Crystal; System; Functional; Remark; Classical activation energy for electron capture at charge 0, from the CC diagram [eV]; Marcus barrier for electron capture in charge state 0 [eV]; Marcus barrier height for hole trapping at the defect with charge -1 [eV]
gallium nitride; Zn-for-Ga substitution next to a vacancy on the Ga sublattice, spin-polarized, total moment 0 μB at charge state 0 and 1 μB at charge state -1, not the lowest-energy structure but a metastable one at charge state -1; HISS; "the same atoms are lower as another defect; such barriers missed their lab check, and real ones can be far lower"; 0.09; 0.07; 0.38